Calculated properties

Compound, Space group, Functional, Modulus of rigidity (G) [GPa], E [GPa], Lateral contraction ratio ν, Crystal density [g/cm^3], Incompressibility K [GPa], Elastic anisotropy index Aᵁ
Mg2Cr3VS8, R-3m, r2SCAN, 27.0, 73.5, 0.36, 3.20, 87.5, 1.6
C2H12BI3N2, P2_1/m, r2SCAN+rVV10, 4.4, 11.5, 0.32, 2.81, 10.4, 8.3
HfTiFe2Ir2Al2, P-4m2, r2SCAN, 136, 339, 0.25, 11.7, 222, 0.01
Cu4RhTa, F-43m, r2SCAN, 89.2, 235, 0.32, 11.8, 216, 0.08